Computed values

Si (silicon) [Fd-3m], 90° Shockley partials, Burgers vector 1/6⟨112⟩, line along ⟨110⟩, glide plane (111), core structure: glide set, with the single-period reconstruction, dipole array with cores 19 Å apart by HSE06 on r2SCAN geometries (remark: the same calculation in r2SCAN missed its lab check) → relative core energy ΔE_core (vs the r2SCAN ground-state core) 0.059 eV/Å
BP [F-43m], 30° Shockley partial, Burgers vector 1/6⟨112⟩, line along ⟨110⟩, glide plane (111), core structure: shuffle set, without the glide set's core column, dipole array with cores 15 Å apart by dielectric-dependent r2SCAN hybrid on r2SCAN geometries (remark: the same calculation in r2SCAN missed its lab check; the structures' cores lie at unlike spacings) → E_core − E_core(lowest structure in r2SCAN), B/P core average 0.740 eV/Å